Calculated properties

Formula & Symmetry & Case & Functional & Remark & Q at fixed vacancy concentration [eV] \\
\hline
AlRu & Pm$\bar{3}$m & vacancy-assisted tantalum migration, on Al's site, paired with a vacancy of Al & PBEsol on r2SCAN geometries & the same calculation in r2SCAN missed its lab check; the vacancy wasn't relaxed in its final electronic state & 4.10 \\